Ta4Pd2O13 (space group P-1) by DFT (r2SCAN) → density 6.82 g/cm³, energy above competing phases 162 meV/atom, cohesive energy 6.30 eV/atom, states at Fermi level 0.31 per eV per atom
In2Ga3P3S3 (space group Pmm2) by DFT (r2SCAN) → density 4.09 g/cm³, energy above competing phases 32 meV/atom, cohesive energy 3.54 eV/atom
Pb4Ba3Te7 (space group R3) by r2SCAN+rVV10 → density 6.65 g/cm³, energy above competing phases 30 meV/atom, cohesive energy 3.77 eV/atom
RhLiF4 (space group C2/m) by r2SCAN+rVV10 → density 4.71 g/cm³, cohesive energy 4.11 eV/atom
AgBa2TeO6 (space group I4/m) by DFT (r2SCAN) → density 6.82 g/cm³, energy above competing phases -7 meV/atom, cohesive energy 4.51 eV/atom
MnBiO3 (space group Cc) by r2SCAN+U → density 8.34 g/cm³, energy above competing phases 28 meV/atom, states at Fermi level 0.08 per eV per atom [measured: MnBiO3 (perovskite): density = 8.43 g/cm³ (from unit-cell volume)]
MnAgF6 (space group P2/c) by r2SCAN+U → density 4.39 g/cm³, energy above competing phases 39 meV/atom
NbMoB (space group Fmmm) by DFT (PBE) → density 8.52 g/cm³, energy above competing phases 148 meV/atom, cohesive energy 6.93 eV/atom, states at Fermi level 0.31 per eV per atom
Ca4Hg3Fe2O10 (space group R-3m) by r2SCAN+U → density 5.89 g/cm³, energy above competing phases 29 meV/atom
SiB2O5 (space group Cc) by DFT (PBE) → density 2.18 g/cm³, cohesive energy 6.59 eV/atom
TlMn2AsTe (space group Cmcm) by r2SCAN+rVV10 → density 6.74 g/cm³, energy above competing phases 20 meV/atom, cohesive energy 3.37 eV/atom
Ir7Fe9 (space group Pm-3m) by DFT (r2SCAN) → density 14.29 g/cm³, energy above competing phases 37 meV/atom, cohesive energy 5.90 eV/atom, states at Fermi level 0.62 per eV per atom
SrLi2GeSe4 (space group I-42m) by DFT (r2SCAN) → density 4.19 g/cm³, energy above competing phases -34 meV/atom, cohesive energy 3.67 eV/atom
ThCeN3 (space group C2/m) by DFT (PBEsol) → density 9.11 g/cm³
NiPtC4N4 (space group Cmmm) by DFT (r2SCAN) → density 3.46 g/cm³, energy above competing phases 259 meV/atom, cohesive energy 5.77 eV/atom
Cs3RuO5 (space group Ibam) by DFT (r2SCAN) → density 4.63 g/cm³, cohesive energy 3.86 eV/atom
GdRu2Si (space group Cmcm) by DFT (r2SCAN) → density 8.95 g/cm³, energy above competing phases 40 meV/atom, cohesive energy 5.96 eV/atom
CdZr2 (space group I4/mmm) by DFT (r2SCAN) → density 7.34 g/cm³, energy above competing phases -19 meV/atom, cohesive energy 4.28 eV/atom, states at Fermi level 0.87 per eV per atom
K3NaW2Tc2O12 (space group P63/mmc) by r2SCAN+rVV10 → density 6.01 g/cm³, energy above competing phases 35 meV/atom, cohesive energy 5.57 eV/atom
inverse trirutile Cr2TeO6 by DFT (r2SCAN) → density 5.81 g/cm³, energy above competing phases -77 meV/atom, cohesive energy 4.81 eV/atom
ZnI3Br (space group I4_122) by DFT (PBE) → density 1.08 g/cm³, energy above competing phases 7 meV/atom, cohesive energy 1.74 eV/atom
NiAsP (space group Cc) by DFT (PBE) → density 5.51 g/cm³, energy above competing phases 83 meV/atom, cohesive energy 3.99 eV/atom
AlBN2 (space group P2_1/c) by DFT (r2SCAN) → density 2.84 g/cm³, energy above competing phases 160 meV/atom, cohesive energy 6.18 eV/atom
Al8La5 (space group I-4m2) by DFT (r2SCAN) → density 4.31 g/cm³, cohesive energy 4.20 eV/atom, states at Fermi level 0.62 per eV per atom
Li5Zn2Si (space group P-6m2) by DFT (PBE) → density 2.40 g/cm³, energy above competing phases 106 meV/atom, cohesive energy 1.99 eV/atom, states at Fermi level 0.46 per eV per atom
InCaCsSe3 (space group Cmcm) by DFT (PBE) → density 4.16 g/cm³, energy above competing phases 37 meV/atom, cohesive energy 3.41 eV/atom
CoBa2O3 (space group P-1) by r2SCAN+U → density 6.06 g/cm³
NaCuFe2O4 (space group P21) by DFT (r2SCAN) → density 4.41 g/cm³, energy above competing phases 57 meV/atom, cohesive energy 4.67 eV/atom
WCrF6 (space group R3) by r2SCAN+U → density 5.16 g/cm³, energy above competing phases 104 meV/atom
Be2TaB6 (space group P6_3/mmc) by DFT (r2SCAN) → density 6.18 g/cm³, cohesive energy 5.97 eV/atom, states at Fermi level 0.22 per eV per atom
GdPb2NaTe4 (space group I4/mmm) by DFT (r2SCAN) → density 6.83 g/cm³, energy above competing phases 28 meV/atom, cohesive energy 3.48 eV/atom
SnPtBr6 (space group R3) by r2SCAN+rVV10 → density 5.36 g/cm³, energy above competing phases 64 meV/atom, cohesive energy 2.82 eV/atom